compound, symmetry, case, method, remark, result
Ga4P2AsSb, Cm, -, DFT (PBE), doubtful: it includes the strain energy of another functional's geometry, formation energy -0.28 eV/atom
Zr3CN2, P-3m1, -, PET-OMAD-S (machine-learned potential), -, lowest optical phonon at the zone centre (negative if imaginary) 137.4 cm⁻¹
WMo3O12, Pm, applied [100]–[001] shear of +1.8%, DFT (PBE), -, hole mass (harmonic mean over directions) 1.783 m_e
Sc2MnS4Cl2, I4/mmm, applied [110]–[001] shear of +1.5%, PW91, -, density of states within about 0.2 eV of the Fermi level 0.546 states/eV per atom; largest spin moment on one atom 3.260 μB